Calculated properties

cesium lutetium cadmium telluride (CsLuCdTe3) [Cmcm, no. 63], negative charge carriers (e⁻) by r2SCAN+SOC => thermoelectric power (TEP) at 900 K with doping of 1e+18 per cubic centimetre -620 μV/K, thermoelectric power (TEP) at 900 K with doping of 1e+19 per cubic centimetre -422 μV/K, thermoelectric power (TEP) at 900 K with doping of 1e+20 per cubic centimetre -229 μV/K, thermoelectric power (TEP) at 900 K with doping of 1e+21 per cubic centimetre -80 μV/K
WMoS4 [Cmm2], electrons by HSE06+SOC => thermoelectric power (TEP) at 900 K with doping of 1e+18 per cubic centimetre -742 μV/K, thermoelectric power (TEP) at 900 K with doping of 1e+19 per cubic centimetre -544 μV/K, thermoelectric power (TEP) at 900 K with doping of 1e+20 per cubic centimetre -347 μV/K, thermoelectric power (TEP) at 900 K with doping of 1e+21 per cubic centimetre -163 μV/K
magnesium zirconium oxide (MgZrO3) [R3c, no. 161], negative charge carriers (e⁻) by HSE06+SOC => thermoelectric power (TEP) at 900 K with doping of 1e+18 per cubic centimetre -860 μV/K, thermoelectric power (TEP) at 900 K with doping of 1e+19 per cubic centimetre -661 μV/K, thermoelectric power (TEP) at 900 K with doping of 1e+20 per cubic centimetre -463 μV/K, thermoelectric power (TEP) at 900 K with doping of 1e+21 per cubic centimetre -265 μV/K
gallium tantalum fluoride (GaTaF6) [Fm-3m, no. 225], p-type carriers by HSE06+SOC => thermoelectric power (TEP) at 900 K with doping of 1e+18 per cubic centimetre 757 μV/K, thermoelectric power (TEP) at 900 K with doping of 1e+19 per cubic centimetre 559 μV/K, thermoelectric power (TEP) at 900 K with doping of 1e+20 per cubic centimetre 361 μV/K, thermoelectric power (TEP) at 900 K with doping of 1e+21 per cubic centimetre 166 μV/K
triclinic NbBiO4, p-type carriers by HSE06+SOC => thermoelectric power (TEP) at 900 K with doping of 1e+18 per cubic centimetre 694 μV/K, thermoelectric power (TEP) at 900 K with doping of 1e+19 per cubic centimetre 495 μV/K, thermoelectric power (TEP) at 900 K with doping of 1e+20 per cubic centimetre 297 μV/K, thermoelectric power (TEP) at 900 K with doping of 1e+21 per cubic centimetre 104 μV/K
gold gallium telluride (AuGa5Te8) [C2, no. 5], negative charge carriers (e⁻) by HSE06+SOC => thermoelectric power (TEP) at 900 K with doping of 1e+18 per cubic centimetre -226 μV/K, thermoelectric power (TEP) at 900 K with doping of 1e+19 per cubic centimetre -285 μV/K, thermoelectric power (TEP) at 900 K with doping of 1e+20 per cubic centimetre -142 μV/K
nitratine (NaNO3) [R-3c, no. 167], p-type carriers by r2SCAN+SOC (remark: The holes are so heavy that they may hop rather than move in bands, which the calculation assumes) => thermoelectric power (TEP) at 900 K with doping of 1e+18 per cubic centimetre 918 μV/K, thermoelectric power (TEP) at 900 K with doping of 1e+19 per cubic centimetre 720 μV/K, thermoelectric power (TEP) at 900 K with doping of 1e+20 per cubic centimetre 521 μV/K, thermoelectric power (TEP) at 900 K with doping of 1e+21 per cubic centimetre 321 μV/K
cesium gold selenide (CsAuSe3) [C2/c, no. 15], negative charge carriers (e⁻) by r2SCAN+SOC => thermoelectric power (TEP) at 900 K with doping of 1e+18 per cubic centimetre -631 μV/K, thermoelectric power (TEP) at 900 K with doping of 1e+19 per cubic centimetre -439 μV/K, thermoelectric power (TEP) at 900 K with doping of 1e+20 per cubic centimetre -261 μV/K, thermoelectric power (TEP) at 900 K with doping of 1e+21 per cubic centimetre -130 μV/K
strontium calcium phosphide (Sr8CaP6) [R-3, no. 148], negative charge carriers (e⁻) by HSE06+SOC => thermoelectric power (TEP) at 900 K with doping of 1e+18 per cubic centimetre -592 μV/K, thermoelectric power (TEP) at 900 K with doping of 1e+19 per cubic centimetre -396 μV/K, thermoelectric power (TEP) at 900 K with doping of 1e+20 per cubic centimetre -207 μV/K, thermoelectric power (TEP) at 900 K with doping of 1e+21 per cubic centimetre -67 μV/K
CsYMo2O8 [P2/c], electrons by r2SCAN+SOC => thermoelectric power (TEP) at 900 K with doping of 1e+18 per cubic centimetre -799 μV/K, thermoelectric power (TEP) at 900 K with doping of 1e+19 per cubic centimetre -600 μV/K, thermoelectric power (TEP) at 900 K with doping of 1e+20 per cubic centimetre -402 μV/K, thermoelectric power (TEP) at 900 K with doping of 1e+21 per cubic centimetre -209 μV/K
LiK2BO3 [C2, no. 5], p-type carriers by HSE06+SOC (remark: The holes are so heavy that they may hop rather than move in bands, which the calculation assumes) => thermoelectric power (TEP) at 900 K with doping of 1e+18 per cubic centimetre 839 μV/K, thermoelectric power (TEP) at 900 K with doping of 1e+19 per cubic centimetre 640 μV/K, thermoelectric power (TEP) at 900 K with doping of 1e+20 per cubic centimetre 442 μV/K, thermoelectric power (TEP) at 900 K with doping of 1e+21 per cubic centimetre 241 μV/K
barium gold selenide (BaAuSe3) [P21/m, no. 11], negative charge carriers (e⁻) by HSE06+SOC => thermoelectric power (TEP) at 900 K with doping of 1e+18 per cubic centimetre -1 μV/K, thermoelectric power (TEP) at 900 K with doping of 1e+19 per cubic centimetre -1 μV/K, thermoelectric power (TEP) at 900 K with doping of 1e+20 per cubic centimetre 0 μV/K, thermoelectric power (TEP) at 900 K with doping of 1e+21 per cubic centimetre 4 μV/K
InCa3As2N [Immm, no. 71], p-type carriers by r2SCAN+SOC (remark: The undoped crystal's own electrons and holes change the coefficient by 10 μV/K or more up to 10¹⁹ per cm³ at 300 K, up to 10²⁰ at 600 K and up to 10²⁰ at 900 K, and the second set's often at heavier doping and lower temperature too. Those values, of which some even have their sign reversed, hang on the gap, and on giving electrons and holes the same relaxation time. r2SCAN usually makes a gap too narrow. HSE06 gives these bands a gap of 0.02 eV) => thermoelectric power (TEP) at 900 K with doping of 1e+18 per cubic centimetre -95 μV/K, thermoelectric power (TEP) at 900 K with doping of 1e+19 per cubic centimetre -77 μV/K, thermoelectric power (TEP) at 900 K with doping of 1e+20 per cubic centimetre 96 μV/K, thermoelectric power (TEP) at 900 K with doping of 1e+21 per cubic centimetre 115 μV/K
Hg2Cd2ZnSe5 [I-4m2], holes by r2SCAN+SOC (remark: The undoped crystal's own electrons and holes change the coefficient by 10 μV/K or more up to 10¹⁹ per cm³ at 600 K and up to 10²⁰ at 900 K, and the second set's often at heavier doping and lower temperature too. Those values, of which some even have their sign reversed, hang on the gap, and on giving electrons and holes the same relaxation time. r2SCAN usually makes a gap too narrow. HSE06 gives these bands a gap of 0.68 eV) => thermoelectric power (TEP) at 900 K with doping of 1e+18 per cubic centimetre -128 μV/K, thermoelectric power (TEP) at 900 K with doping of 1e+19 per cubic centimetre 63 μV/K, thermoelectric power (TEP) at 900 K with doping of 1e+20 per cubic centimetre 265 μV/K, thermoelectric power (TEP) at 900 K with doping of 1e+21 per cubic centimetre 118 μV/K
Cu3NbTe3S [R3m], holes by r2SCAN+SOC (remark: The undoped crystal's own electrons and holes change the coefficient by 10 μV/K or more up to 10¹⁸ per cm³ at 900 K, and the second set's often at heavier doping and lower temperature too. Those values hang on the gap, and on giving electrons and holes the same relaxation time. r2SCAN usually makes a gap too narrow. HSE06 gives these bands a gap of 1.39 eV) => thermoelectric power (TEP) at 900 K with doping of 1e+18 per cubic centimetre 506 μV/K, thermoelectric power (TEP) at 900 K with doping of 1e+19 per cubic centimetre 375 μV/K, thermoelectric power (TEP) at 900 K with doping of 1e+20 per cubic centimetre 207 μV/K, thermoelectric power (TEP) at 900 K with doping of 1e+21 per cubic centimetre 118 μV/K
In2Ag2SiSe6 [Cc, no. 9], p-type carriers by HSE06+SOC => thermoelectric power (TEP) at 900 K with doping of 1e+18 per cubic centimetre 717 μV/K, thermoelectric power (TEP) at 900 K with doping of 1e+19 per cubic centimetre 520 μV/K, thermoelectric power (TEP) at 900 K with doping of 1e+20 per cubic centimetre 326 μV/K, thermoelectric power (TEP) at 900 K with doping of 1e+21 per cubic centimetre 152 μV/K
monoclinic La2SiO5, negative charge carriers (e⁻) by r2SCAN+SOC (remark: The electrons are so heavy that they may hop rather than move in bands, which the calculation assumes) => thermoelectric power (TEP) at 900 K with doping of 1e+18 per cubic centimetre -869 μV/K, thermoelectric power (TEP) at 900 K with doping of 1e+19 per cubic centimetre -671 μV/K, thermoelectric power (TEP) at 900 K with doping of 1e+20 per cubic centimetre -472 μV/K, thermoelectric power (TEP) at 900 K with doping of 1e+21 per cubic centimetre -273 μV/K
barium magnesium bismuth antimonide (Ba2MgBiSb) [Cmc21, no. 36], p-type carriers by HSE06+SOC => thermoelectric power (TEP) at 900 K with doping of 1e+18 per cubic centimetre 457 μV/K, thermoelectric power (TEP) at 900 K with doping of 1e+19 per cubic centimetre 388 μV/K, thermoelectric power (TEP) at 900 K with doping of 1e+20 per cubic centimetre 205 μV/K, thermoelectric power (TEP) at 900 K with doping of 1e+21 per cubic centimetre 62 μV/K
calcium magnesium oxide (Ca3MgO4) [Cmmm, no. 65], p-type carriers by r2SCAN+SOC => thermoelectric power (TEP) at 900 K with doping of 1e+18 per cubic centimetre 811 μV/K, thermoelectric power (TEP) at 900 K with doping of 1e+19 per cubic centimetre 613 μV/K, thermoelectric power (TEP) at 900 K with doping of 1e+20 per cubic centimetre 415 μV/K, thermoelectric power (TEP) at 900 K with doping of 1e+21 per cubic centimetre 225 μV/K
monoclinic NbTmO4, negative charge carriers (e⁻) by r2SCAN+SOC => thermoelectric power (TEP) at 900 K with doping of 1e+18 per cubic centimetre -823 μV/K, thermoelectric power (TEP) at 900 K with doping of 1e+19 per cubic centimetre -624 μV/K, thermoelectric power (TEP) at 900 K with doping of 1e+20 per cubic centimetre -427 μV/K, thermoelectric power (TEP) at 900 K with doping of 1e+21 per cubic centimetre -232 μV/K
calcium magnesium gallium nitride (CaMg2Ga2N4) [Cm, no. 8], negative charge carriers (e⁻) by HSE06+SOC => thermoelectric power (TEP) at 900 K with doping of 1e+18 per cubic centimetre -451 μV/K, thermoelectric power (TEP) at 900 K with doping of 1e+19 per cubic centimetre -257 μV/K, thermoelectric power (TEP) at 900 K with doping of 1e+20 per cubic centimetre -98 μV/K
SrGa2O4 [P21/c], holes by HSE06 (remark: The holes are so heavy that they may hop rather than move in bands, which the calculation assumes) => thermoelectric power (TEP) at 900 K with doping of 1e+18 per cubic centimetre 853 μV/K, thermoelectric power (TEP) at 900 K with doping of 1e+19 per cubic centimetre 655 μV/K, thermoelectric power (TEP) at 900 K with doping of 1e+20 per cubic centimetre 456 μV/K, thermoelectric power (TEP) at 900 K with doping of 1e+21 per cubic centimetre 260 μV/K
Cd2GeP4 [Pnma, no. 62], p-type carriers by HSE06+SOC => thermoelectric power (TEP) at 900 K with doping of 1e+18 per cubic centimetre 640 μV/K, thermoelectric power (TEP) at 900 K with doping of 1e+19 per cubic centimetre 447 μV/K, thermoelectric power (TEP) at 900 K with doping of 1e+20 per cubic centimetre 255 μV/K, thermoelectric power (TEP) at 900 K with doping of 1e+21 per cubic centimetre 98 μV/K
BaBi2O6 [P-31m], electrons by r2SCAN+SOC => thermoelectric power (TEP) at 900 K with doping of 1e+18 per cubic centimetre -549 μV/K, thermoelectric power (TEP) at 900 K with doping of 1e+19 per cubic centimetre -353 μV/K, thermoelectric power (TEP) at 900 K with doping of 1e+20 per cubic centimetre -170 μV/K